Simulation summary

clean Ru(0001) surface, reaction Ru(tmm)(CO)3 → C7H5O3Ru* + H* (by C-H scission; Ru(tmm)(CO)3 = tricarbonyl(trimethylenemethane)ruthenium) at a full inhibitor layer of CF3COOH (bound by CF3COOH → C2O2F3* + ½ H2; 6.3 per nm²), less one molecule per cell,, A = 1.57 nm² per cell | r²SCAN+rVV10 (remark: the inhibitors move aside, over an unknown barrier) | reacting C-H distance at the transition state: 1.66 Å | reacting H-Ru distance at the transition state: 2.80 Å | reacting C-Ru distance at the transition state: 3.36 Å
clean W(110) surface, reaction Mo(C6H6)2 → C12H11Mo* + H* (by C-H scission) at a full inhibitor layer of butanethiol (bound by BuSH → C4H9* + S* + ½ H2; 2.7 per nm²), less one molecule per cell,, A = 1.48 nm² per cell | r²SCAN+rVV10 (remark: a spectator ligand has slipped on or left its metal; an unconfirmed saddle; the inhibitors move aside, over an unknown barrier) | reacting C-H distance at the transition state: 1.55 Å | reacting H-W distance at the transition state: 1.81 Å | reacting C-W distance at the transition state: 2.10 Å